Calculated properties

At the r²SCAN level, the recoil ejection of Cl from the surface of (111)-oriented Si slab with each top Si atom singly terminated by Cl (kick 25° from the outward normal at a random open azimuth to the Cl atom, which has 1 Cl-Si bond to the surface and is outermost, 1.15 nm² cell at 0 K) shows a Cl–Si bond length to the surface before the recoil of 2.06 angstrom and an atoms-in-molecules (AIM) charge on the kicked Cl before the impulse of -0.72 e.